Calculated properties

At the LDA (VWN) level, HfAg2In (Fm-3m) shows a near-Fermi-level density of states (DOS, window half-width ≈ 0.2 eV) of 0.361 states/eV per atom and a mean Fermi velocity ⟨vF⟩ of 6.995 10⁵ m/s.

At the optB88-vdW level, orthorhombic SrAg2GaSn (Imm2) shows a near-Fermi-level density of states (DOS, window half-width ≈ 0.2 eV) of 0.495 states/eV per atom.

At the r²SCAN level, hexagonal LaNiCuSi (P63mc) shows a near-Fermi-level density of states (DOS, window half-width ≈ 0.2 eV) of 0.646 states/eV per atom.

At the N12 level, tetragonal Co3Ge (I4/mmm) shows a near-Fermi-level density of states (DOS, window half-width ≈ 0.2 eV) of 1.346 states/eV per atom, a mean Fermi velocity ⟨vF⟩ of 1.905 10⁵ m/s, a near-EF spin polarization of -41.84 % and a highest spin moment of any atom of 1.181 Bohr magnetons.